First-principles data

Co3Ni2Si10 (cobalt nickel silicide) (space group R-3m, rhombohedral) (under uniaxial strain of -3% in the [1-100] direction) was studied in PET-OMat-S (machine-learned potential), where its strain energy per atom equals 6.236 meV per atom and its σ (uniaxial, tension positive) equals -5.148 GPa.
Within DFT-PBEsol, Ca2ScNbO6 (calcium scandium niobium oxide) (space group P4/mmm, tetragonal) (same cell size and shape as Sr2ScNbO6) is found to have a theoretical minimum vertical band gap of 1.458 eV.